DFT results

The reaction Ta(NMe2)5 → Ta(NMe2)4* + NMe2* (Ta(NMe2)5 = pentakis(dimethylamido)tantalum) at a full inhibitor layer of aniline (bound by aniline → C6H6N* + ½ H2; 2.0 per nm²), less one molecule per cell, on clean W(110) (1.48 nm² cell) was studied in optB88-vdW//r²SCAN+rVV10 (remark: not checked against measurements; a lower path may exist), where its transition-state energy relative to the separated reactants equals -0.36 eV, its ΔE‡ (from the adsorbed state) equals 0.96 eV and its change in transition-state energy due to the inhibitor (inhibited − uninhibited, most favorable site on each) equals 1.58 eV. The reaction O-H* + HfCl4 → O-HfCl3* + HCl at a full inhibitor layer of trimethoxy(phenyl)silane (bound by SiPh(OMe)3 + H* → SiC8H11O2* + CH4O; 2.5 per nm²), less one molecule per cell, on a-HfO2 (6.7 OH/nm²) (1.19 nm² cell) was studied in r²SCAN+rVV10 (remark: not checked against measurements; one patch of a glass that a learned potential made; the reference layer relaxed to a lower form), where its transition-state energy relative to the separated reactants equals -0.79 eV, its ΔE‡ (from the adsorbed state) equals 1.72 eV, its change in transition-state energy due to the inhibitor (inhibited − uninhibited, most favorable site on each) equals 0.85 eV, its final-state energy with products adsorbed, relative to reactants at infinite separation equals -1.85 eV and its reaction energy to the fully separated products, referenced to the separated reactants equals -1.37 eV. The reaction O-H* + SiH4 → O-SiH3* + H2 on a-Si2N2O with mixed termination (1.7 NH2 + 3.4 OH + 3.4 NH per nm²) (1.18 nm² cell) was studied in ωB97M-V//r²SCAN+rVV10 with a CCSD(T) cluster correction (remark: r2SCAN+rVV10 missed its lab check on barriers; its edge-sharing tetrahedra may be unusually reactive; one patch of a glass that a learned potential made; the slab has a lower form), where its transition-state energy relative to the separated reactants equals 1.28 eV. Within r²SCAN+rVV10, the reaction [C8H17O3P]H* + RuO4 → [C8H17O3P]ORuO2(OH)* at a full inhibitor layer of octylphosphonic acid (bound by OctPO3H2 + NH2* → PC8H18O3* + NH3; 4.3 per nm²), less one molecule per cell, on amorphous Si3N4 with 4.3 NH2 and 4.3 NH per 100 Å² of surface (1.16 nm² cell) (remark: not checked against measurements; an unconfirmed saddle; its edge-sharing tetrahedra may be unusually reactive; one patch of a glass that a learned potential made; the reference layer relaxed to a lower form; the slab has a lower form) is found to have a transition-state energy relative to the separated reactants of 0.63 eV and a ΔE‡ (from the adsorbed state) of 1.04 eV. The reaction O-[C3H9Si]* + HfCp2Cl2 → O-Hf(C5H5)2Cl* + [C3H9Si]Cl (HfCp2Cl2 = dichlorobis(cyclopentadienyl)hafnium) at a full inhibitor layer of (dimethylamino)trimethylsilane (bound by SiMe3(NMe2) + H* → SiC3H9* + C2H7N; 2.8 per nm²) on amorphous SiO2 with 4.1 OH per nm² (1.45 nm² cell) was studied in optB88-vdW//r²SCAN+rVV10 (remark: not checked against measurements; a higher saddle may lie on the way; one patch of a glass that a learned potential made; the slab has a lower form), where its transition-state energy relative to the separated reactants equals 1.87 eV and its ΔE‡ (from the adsorbed state) equals 2.72 eV. The reaction [C6H5N]H* + HfCl4 → [C6H5N]HfCl3* + HCl at a full inhibitor layer of aniline (bound by aniline + OH* → C6H6N* + H2O; 3.6 per nm²) on (0001) surface of wurtzite CoO bearing 5.7 bridging OH groups per square nanometre, representing cobalt native oxide (1.40 nm² cell) was studied in rev-vdW-DF2//r²SCAN+rVV10 (remark: not checked against measurements; from a constrained structure, not a true saddle; the products lie above the transition state; this method nearly closes the oxide's gap), where its transition-state energy relative to the separated reactants equals 1.32 eV. The reaction MoO2Cl2 → MoO2Cl* + Cl* at a full inhibitor layer of acetylacetone (enol) (bound by Hacac → C5H7O2* + ½ H2; 3.3 per nm²), less one molecule per cell, on bare Mo(110) (1.54 nm² cell) was studied in r²SCAN+rVV10 (remark: not checked against measurements; from a constrained structure, not a true saddle; its electronic state is in doubt), where its transition-state energy relative to the separated reactants equals -2.73 eV and its ΔE‡ (from the adsorbed state) equals 0.57 eV. Within rev-vdW-DF2//r²SCAN+rVV10, the reaction RuCp2 → C10H9Ru* + H* (by C-H scission, on the surface's metal atoms; RuCp2 = bis(cyclopentadienyl)ruthenium) at a full inhibitor layer of aniline (bound by aniline → C6H6N* + ½ H2; 4.5 per nm²), less one molecule per cell, on bare TiN(100) (1.78 nm² cell) (remark: not checked against measurements; an unconfirmed saddle) is found to have a transition-state energy relative to the separated reactants of 0.08 eV, a ΔE‡ (from the adsorbed state) of 1.22 eV and a change in transition-state energy due to the inhibitor (inhibited − uninhibited, most favorable site on each) of -0.75 eV. Within optB88-vdW//r²SCAN+rVV10, the reaction WOCl4 → WOCl3* + Cl* (with one of the surface's O pulled off it and onto the W in the product's settled form) on a-Al2O3 (7.2 OH/nm²) (1.11 nm² cell) (remark: r2SCAN+rVV10 missed its lab check on barriers; a higher saddle may lie on the way; one patch of a glass that a learned potential made; other bonds change too; the slab has a lower form) is found to have a transition-state energy relative to the separated reactants of -1.02 eV. Within rev-vdW-DF2//r²SCAN+rVV10, the reaction AsH3(g) → AsH2* + H* (dissociative adsorption; AsH2 goes to the Ga atom and H to the Ge atom) at the two atoms of one dimer (bare Ge and bare Ga) on clean Ge(001)-(2×1) surface (2.56 nm² cell) (remark: r2SCAN+rVV10 missed its lab check on barriers; a higher saddle may lie on the way) is found to have a transition-state energy relative to the separated reactants of 0.13 eV and a barrier for the reverse reaction of 1.14 eV. The reaction Hf(NEtMe)4 → Hf(NEtMe)3* + NEtMe* (Hf(NEtMe)4 = tetrakis(ethylmethylamido)hafnium) at a full inhibitor layer of acetylacetone (enol) (bound by Hacac → C5H7O2* + ½ H2; 2.7 per nm²) on bare Cu(111) (1.48 nm² cell) was studied in optB88-vdW//r²SCAN+rVV10 (remark: not checked against measurements; the inhibitors move aside, over an unknown barrier; the top may be a constrained point on the way into the layer), where its transition-state energy relative to the separated reactants equals -0.45 eV and its change in transition-state energy due to the inhibitor (inhibited − uninhibited, most favorable site on each) equals 0.65 eV. The reaction SiH3(NiPr2) → SiH3* + NiPr2* (SiH3(NiPr2) = (diisopropylamino)silane) at a full inhibitor layer of butanethiol (bound by BuSH → C4H9S* + ½ H2; 5.7 per nm²), less one molecule per cell, on clean Ru(0001) (1.57 nm² cell) was studied in r²SCAN+rVV10 (remark: not checked against measurements; from a constrained structure, not a true saddle; the inhibitors move aside, over an unknown barrier), where its transition-state energy relative to the separated reactants equals 1.80 eV, its ΔE‡ (from the adsorbed state) equals 2.34 eV and its change in transition-state energy due to the inhibitor (inhibited − uninhibited, most favorable site on each) equals 4.72 eV. The reaction AsH3(g) → AsH2* + H* (dissociative adsorption) at the two atoms of one dimer (bare As and bare As) on clean GaAs(001) beta2(2x4) (the dimer is a top one, 2.55 nm² cell) was studied in HSE06-D3(BJ)//r²SCAN+rVV10 (remark: r2SCAN+rVV10 missed its lab check on barriers; a higher saddle may lie on the way), where its transition-state energy relative to the separated reactants equals 1.61 eV and its barrier for the reverse reaction equals 0.45 eV. The reaction O-H* + MoCl5 → O-MoCl4* + HCl at a full inhibitor layer of butanethiol (bound by BuSH + OH* → C4H9S* + H2O; 2.7 per nm²) on a-TiO2 (4.1 OH/nm²) (1.46 nm² cell) was studied in HSE06-D3(BJ)//r²SCAN+rVV10 (remark: not checked against measurements; a lower path may exist; an unconfirmed saddle; one patch of a glass that a learned potential made), where its transition-state energy relative to the separated reactants equals 0.00 eV, its ΔE‡ (from the adsorbed state) equals 1.84 eV and its change in transition-state energy due to the inhibitor (inhibited − uninhibited, most favorable site on each) equals 1.12 eV. The reaction Si-O + NH3 → Si-NH2 + H-O of one molecule with one Si-O bond in amorphous Al2SiO5 (at one 1.6 Å bond picked for a low product, with the attacked Si bonded to 4 O, and the leaving O to 1 Si and 1 Al at an angle of 156° to the bond) was studied in r²SCAN on r²SCAN+rVV10 geometries (remark: barely checked against measurements; a learned potential made the glass; other bonds change too; probably about 0.2 eV too low, to judge by coupled cluster on molecules; the search is unsure in glasses with a metal; the highest of 3 saddles; a higher saddle may lie on the way), where its ETS (vs. free gas + empty glass) equals 1.29 eV. Within PBE0-D3(BJ) on r²SCAN+rVV10 geometries, the reaction Si-Si + HF → Si-F + H-Si of one molecule with one Si-Si bond in x = 1.5 composition of a-SiOₓ modeled by Si44O66 (mean over 3 typical bonds) (remark: barely checked against measurements; the glass is a bond-switching model; probably about 0.2 eV too low, to judge by coupled cluster on molecules; at some sites a higher saddle may lie on the way) is found to have an ETS (vs. free gas + empty glass) of 1.47 eV and an activation barrier ΔE‡ referenced to the molecule's most stable precursor state at the bond of 1.42 eV. The reaction O-H* + Ru(tmm)(CO)3 → O-Ru(CO)3(tmm·H)* (Ru(tmm)(CO)3 = tricarbonyl(trimethylenemethane)ruthenium) at a full inhibitor layer of butylphosphonic acid (bound by BuPO3H2 + OH* → PC4H10O3* + H2O; 4.5 per nm²) on hydroxylated m-ZrO2(-111) slab carrying 4.5 bridging OH per nm² (1.33 nm² cell) was studied in optB88-vdW//r²SCAN+rVV10 (remark: not checked against measurements; a structure isn't fully relaxed; from a constrained structure, not a true saddle; other bonds change too; the reference layer relaxed to a lower form), where its transition-state energy relative to the separated reactants equals 6.58 eV, its ΔE‡ (from the adsorbed state) equals 7.37 eV and its change in transition-state energy due to the inhibitor (inhibited − uninhibited, most favorable site on each) equals 6.45 eV. Within PBE0-D3(BJ) on r²SCAN+rVV10 geometries, the reaction Si-N + HF → Si-F + H-N of one molecule with one Si-N bond in SiN:H (Si-rich, amorphous, H content 13 at.%, model Si52N56H16) (at one 1.71 Å bond picked as typical, with the attacked Si bonded to 1 H and 3 N, and the leaving N to 3 Si at angles of 115° and 118° to the bond) (remark: barely checked against measurements; the glass is a bond-switching model; probably about 0.2 eV too low, to judge by coupled cluster on molecules; the attacked bond doesn't fully break) is found to have an ETS (vs. free gas + empty glass) of 1.09 eV and an activation barrier ΔE‡ referenced to the molecule's most stable precursor state at the bond of 1.08 eV. Within rev-vdW-DF2 on r²SCAN+rVV10 geometries, the reaction Sc-O + H2O → Sc-OH + H-O of one molecule with one Sc-O bond in amorphous-phase Sc2O3 (mean over 2 typical bonds) (remark: barely checked against measurements; a learned potential made the glass; probably about 0.2 eV too low, to judge by coupled cluster on molecules; the search is unsure in glasses with a metal; many such bonds gave no path; the molecule may have easier ways to react; at some sites the attacked bond doesn't fully break; at some sites a higher saddle may lie on the way) is found to have an ETS (vs. free gas + empty glass) of 1.79 eV. The reaction O-H* + MoOCl4 → O-MoOCl3* + HCl on 4H-SiC(0001), with one OH on each top Si atom (0.98 nm² cell) was studied in rev-vdW-DF2//r²SCAN+rVV10 (remark: r2SCAN+rVV10 missed its lab check on barriers; a higher saddle may lie on the way; on the hexagonally stacked one of this polytype's two terraces), where its transition-state energy relative to the separated reactants equals 0.71 eV. The reaction O-H* + HfCpCl3 → O-HfCl3* + CpH (HfCpCl3 = trichloro(cyclopentadienyl)hafnium) on Cu2O(100) with 5.6×10¹⁴ cm⁻² bridging OH (copper native oxide model) (1.43 nm² cell) was studied in rev-vdW-DF2//r²SCAN+rVV10 (remark: r2SCAN+rVV10 missed its lab check on barriers), where its transition-state energy relative to the separated reactants equals -0.06 eV. Within rev-vdW-DF2 on r²SCAN+rVV10 geometries, the reaction In-O + H2O → In-OH + H-O of one molecule with one In-O bond in amorphous-phase InGaZnO4 (mean over 3 typical bonds) (remark: barely checked against measurements; a learned potential made the glass; probably about 0.2 eV too low, to judge by coupled cluster on molecules; the search is unsure in glasses with a metal; at some sites the attacked bond doesn't fully break; a higher saddle may lie on the way; at some sites a higher saddle may lie on the way) is found to have an ETS (vs. free gas + empty glass) of 1.38 eV. Within r²SCAN on r²SCAN+rVV10 geometries, the reaction Si-O + H2O → Si-OH + H-O of one molecule with one Si-O bond in amorphous ZrSiO4 (mean over 3 typical bonds) (remark: barely checked against measurements; a learned potential made the glass; probably about 0.2 eV too low, to judge by coupled cluster on molecules; the search is unsure in glasses with a metal; at some sites the attacked bond doesn't fully break; at some sites a higher saddle may lie on the way; at some sites the H passes by way of another atom) is found to have an ETS (vs. free gas + empty glass) of 1.35 eV. The reaction B-N + NH3 → B-NH2 + H-N of one molecule with one B-N bond in amorphous SiBCN containing 8 atomic percent hydrogen (modeled as Si28B24N54C8H10) (at one 1.51 Å bond picked for a low product, with the attacked B bonded to 3 N, and the leaving N to 1 B and 2 Si at angles of 96° and 105° to the bond) was studied in rev-vdW-DF2 on r²SCAN+rVV10 geometries (remark: barely checked against measurements; the glass is a bond-switching model; other bonds change too; this glass's gap and easiest reactions may be those of defects; probably about 0.2 eV too low, to judge by coupled cluster on molecules; the search may have missed a lower form), where its ETS (vs. free gas + empty glass) equals 6.12 eV and its activation barrier ΔE‡ referenced to the molecule's most stable precursor state at the bond equals 6.76 eV. Within r²SCAN+rVV10, the reaction Si-CH3 + HCl → Si-Cl + CH4 of one molecule with one Si-CH3 bond in amorphous organosilicate dielectric (SiCOH) containing one -CH3 group per silicon atom (simulated as Si22C22O33H66) (mean over 3 typical bonds) (remark: barely checked against measurements; the glass is a bond-switching model; probably about 0.2 eV too low, to judge by coupled cluster on molecules) is found to have an ETS (vs. free gas + empty glass) of 1.60 eV and an activation barrier ΔE‡ referenced to the molecule's most stable precursor state at the bond of 2.08 eV. Within rev-vdW-DF2//r²SCAN+rVV10, the reaction Ru(tmm)(CO)3 → C7H5O3Ru* + H* (by C-H scission; Ru(tmm)(CO)3 = tricarbonyl(trimethylenemethane)ruthenium) at a full inhibitor layer of (dimethylamino)trimethylsilane (bound by SiMe3(NMe2) → SiC5H14N* + ½ H2; 2.0 per nm²) on clean Co(0001) (1.47 nm² cell) (remark: not checked against measurements; the inhibitors move aside, over an unknown barrier; the top may be a constrained point on the way into the layer) is found to have a transition-state energy relative to the separated reactants of 0.10 eV and a change in transition-state energy due to the inhibitor (inhibited − uninhibited, most favorable site on each) of 2.29 eV. The reaction C2H2(g) → C2H2* (addition to dangling bonds; one C atom bonds to each site) at two top atoms that surface each other across a trough (bare Si and bare Si) on Si(110) with H termination away from the reaction site (1.25 nm² cell) was studied in RPBE//r²SCAN+rVV10 (remark: r2SCAN+rVV10 missed its lab check on barriers), where its transition-state energy relative to the separated reactants equals 0.21 eV and its barrier for the reverse reaction equals 2.49 eV. The reaction Si-O + H2 → Si-H + H-O of one molecule with one Si-O bond in fluorosilicate glass (SiOF) with 7 atomic percent fluorine (model composition Si36F8O68) (at one 1.62 Å bond picked for a low transition state, with the attacked Si bonded to 1 F and 3 O, and the leaving O to 2 Si at an angle of 122° to the bond) was studied in r²SCAN on r²SCAN+rVV10 geometries (remark: barely checked against measurements; the glass is a bond-switching model; probably about 0.2 eV too low, to judge by coupled cluster on molecules), where its ETS (vs. free gas + empty glass) equals 2.35 eV and its activation barrier ΔE‡ referenced to the molecule's most stable precursor state at the bond equals 2.33 eV.